First-principles data

Nb1 Ta1 W2 (F-43m, No. 216) by r2SCAN-L => ΔEf -0.1 eV atom⁻¹
Mo1 S6 V2 (C2/m, No. 12), 2D sheet, 1 layer by r²SCAN (remark: doubtful: it includes the strain energy of another functional's geometry) => ΔEf -0.9 eV atom⁻¹
Pt1 Zn7 (Fm-3m, No. 225) by r2SCAN+SOC => ΔEf -0.2 eV atom⁻¹
Cu1 Mg3 Sr1 (P21/m, No. 11) by r2SCAN+rVV10 => ΔEf 0.0 eV atom⁻¹
Ga2 Se1 Ti6 (Fm-3m, No. 225) by r²SCAN => ΔEf -0.4 eV atom⁻¹
As1 Ga3 N1 Sb1 (Imm2, No. 44) by r2SCAN+SOC (remark: doubtful: it includes the strain energy of another functional's geometry) => ΔEf -0.1 eV atom⁻¹
Al5 Co4 Ta1 (P4/mmm, No. 123) by vdW-DF-cx (remark: doubtful: it includes the strain energy of another functional's geometry) => ΔEf -0.5 eV atom⁻¹
Co1 Ir3 Pd2 Y8 (Pm, No. 6) by vdW-DF-C09 (remark: doubtful: it includes the strain energy of another functional's geometry) => ΔEf -0.7 eV atom⁻¹
Th2NSbO (I-4m2) by r²SCAN (remark: doubtful: it includes the strain energy of another functional's geometry) => ΔEf -2.5 eV atom⁻¹
Al5 Rh1 Ru4 (P4/mmm, No. 123) by r2SCAN+SOC (remark: doubtful: it includes the strain energy of another functional's geometry) => ΔEf -0.8 eV atom⁻¹
C1 Se3 Ta3 (R-3, No. 148), 2D sheet, 1 layer by rVV10 => ΔEf -0.6 eV atom⁻¹
Al1 As6 Ga4 In3 Sb2 (Cm, No. 8) by PET-MAD-S 1.6 (machine-learned potential) => ΔEf -0.3 eV atom⁻¹
Pt16BiSb (C2/m) by LDA (remark: doubtful: it includes the strain energy of another functional's geometry) => ΔEf 0.0 eV atom⁻¹
Pt7Cu4 (P-1) by r2SCAN+SOC (remark: doubtful: it includes the strain energy of another functional's geometry) => ΔEf -0.1 eV atom⁻¹
Sc2BiSbTe6 (Cm), sheet, 1 layer by rev-vdW-DF2 => ΔEf -0.6 eV atom⁻¹
Ag2Ga2GeO6 (C2/m) by revTPSS (remark: doubtful: it includes the strain energy of another functional's geometry) => ΔEf -1.3 eV atom⁻¹